| Crystal | Space group | Case | Functional | Remark | Result | experiment |
|---|---|---|---|---|---|---|
| LuCuAl | P63/mmc | - | DFT (PBEsol) | - | electronic density of states near the Fermi level (within about 0.2 eV) 0.576 states/eV per atom; ħω_p (directional average) 5.623 eV; intraband plasma frequency ω_p (E ∥ ab) 4.868 eV; c-axis Drude plasma frequency 6.888 eV; mean ρ_0 × λ over crystal directions 10.25 10⁻¹⁶ Ω m²; ab-plane ρ × λ 13.77 10⁻¹⁶ Ω m² | - |
| Mg2ScSn | P4/mmm | at 2 gigapascals | HISS | - | theoretical bandgap 0.00 eV | - |
| wolframite-type MgMoO4 | - | at 2 gigapascals | DFT (r2SCAN) | - | ε_s 14.2 | MgMoO4 (C2/m) at ambient pressure: static permittivity = 7.07 (ceramic, microwave frequency) |
| Ge7S5Se2 | R-3m | - | PET-OMAD-S (machine-learned potential) | without LO-TO splitting | highest-frequency Γ mode without LO–TO splitting 244 cm^-1 | - |